Computed values

Within harmonic transition-state theory on rev-vdW-DF2, the surface reaction CH3NCH_ads → CH2NCH_ads + H_ads on single-crystal Pt(111) (remark: this method missed its lab check on barriers) is found to have a log10(k1/s⁻¹), forward step, T = 200 °C of 4.9, a log10(k1/s⁻¹), forward step, T = 300 °C of 6.1, a log10(k1/s⁻¹), forward step, T = 400 °C of 7.0 and a log10 of the reverse rate constant in s⁻¹ at 300 °C, per site at unit coverages of 7.5.